Computed values

B3PW91 predicts that PdP2 (C2/c) (-1.6% uniaxial strain along [001]) has a calculated min. direct gap of 1.854 eV.
evGW0@PBEsol gives TlCdPCl6 (P312, #149) a calculated min. direct gap of 4.355 eV.
sX-LDA predicts that In5Sb3Te3 (Pmm2, #25) has a calculated min. direct gap of 0.241 eV.
r²SCAN gives SnSi2 (C2/m, #12) a calculated min. direct gap of 0.817 eV.